Ruddlesden-Popper Ba2SnO4 (#139), biaxially strained by +1.6% in the (001) plane by DD-RSH-CAM => calculated lowest direct band-gap energy E_dir 5.950 eV
CaMgS2O8 (#148) by DFT (LDA) => calculated energy band gap 6.08 eV